- GeMo₂Si₃N₈ (space group No. 156), gap: HSE06, wavelength: 589, thickness: 500: r²SCAN with independent particles and HSE06's gap, at long wavelengths independent-particle refractive index in the long-wavelength limit 2.72, Δn(ω→0) in the IPA 0.472